Calculated properties

According to LDA, In5Ga3Se8 (Pm) has a calculated largest gap near EF of 0.227 eV and a calculated gap between the highest occupied and lowest unoccupied levels of 0.227 eV. According to HSE06, Ge incorporated on the P sublattice (GeP) in ordered AlP0.2Sb0.8 (Cm, no. 8) (site fraction 1/5) has a calculated largest gap near EF of 1.408 eV and a calculated gap between the highest occupied and lowest unoccupied levels of 0.000 eV. At the r2SCANh level, Lu incorporated on the Zr sublattice (LuZr) (site 2 of 2) in CaZrGeO5 (P-1, no. 2) (site fraction 1/4) shows a calculated largest gap near EF of 4.519 eV, a M_tot per cell of 1 Bohr magnetons and a maximum local spin moment of 0.338 Bohr magnetons. According to LDA, Y2MnS4 (I41/amd, no. 141) has a calculated largest gap near EF of 0.821 eV and a calculated gap between the highest occupied and lowest unoccupied levels of 0.821 eV. At the revM11 level, La3NTe3 (C2/m) shows a calculated largest gap near EF of 6.230 eV and a calculated gap between the highest occupied and lowest unoccupied levels of 6.230 eV. According to LDA, a neutral missing Te atom (VTe) (site 1 of 7) in ordered ZnSe0.125Te0.875 (P3m1, no. 156) (48 atoms per supercell) has a calculated largest gap near EF of 0.607 eV and a calculated gap between the highest occupied and lowest unoccupied levels of 0.607 eV. According to HSE06, F substituting for O (5-fold site) in MgLa2TiO6 (C2/m) (1 in 18) has a calculated largest gap near EF of 4.220 eV, a calculated gap between the highest occupied and lowest unoccupied levels of 0.000 eV, a M_tot per cell of 1 Bohr magnetons and a maximum local spin moment of 0.329 Bohr magnetons. At the HSE06 level, a neutral missing N atom (VN) (site 2 of 2) in ordered Sc0.5In0.5N (Pmc21, no. 26) (32 atoms per supercell) (remark: doubtful: the run may have ended in a false, metastable or unconverged electronic or spin state) shows a calculated largest gap near EF of 1.952 eV, a calculated gap between the highest occupied and lowest unoccupied levels of 0.000 eV, a M_tot per cell of 0.250 Bohr magnetons and a maximum local spin moment of 0.031 Bohr magnetons. At the HSE06 level, P incorporated on the Se sublattice (PSe) in wurtzite MgSe (P63mc, no. 186) (site fraction 1/24) shows a calculated largest gap near EF of 1.997 eV, a calculated gap between the highest occupied and lowest unoccupied levels of 1.425 eV, a M_tot per cell of 1 Bohr magnetons and a maximum local spin moment of 0.306 Bohr magnetons. In the lab, undoped MgSe (zinc blende, F-43m) shows a band gap of 4.05 eV (300 K). At the DD-RSH-CAM+SOC level, Ti5Pt5Ge2Si3 (Imm2, no. 44) shows a calculated largest gap near EF of 1.417 eV and a calculated gap between the highest occupied and lowest unoccupied levels of 1.417 eV. At the HSE06 level, Cu substituting for Cd in MgCd2ZnO4 (C2/m) (1 in 8) shows a calculated largest gap near EF of 2.092 eV, a calculated gap between the highest occupied and lowest unoccupied levels of 2.092 eV, a M_tot per cell of 1 Bohr magnetons and a maximum local spin moment of 0.745 Bohr magnetons. At the N12 level, a neutral Br vacancy (14-fold site) in Cs3Li2Br5 (Imm2) (30-atom cell) shows a calculated largest gap near EF of 3.540 eV and a calculated gap between the highest occupied and lowest unoccupied levels of 0.000 eV.